DFT results

1. BaYCuTe2Se (Cmcm), interstitial H, in the growth that favours it most: r2SCAN+rVV10 with HSE06 band edges defect formation energy E^f for a mid-gap Fermi level 1.92 eV
2. SbAs3Se6 (P2_1/m), Ni incorporated on the As sublattice, site 2e at 0.59 0.25 0.63, in the growth that favours it most: r2SCAN+rVV10 with HSE06 band edges defect formation energy E^f for a mid-gap Fermi level 0.38 eV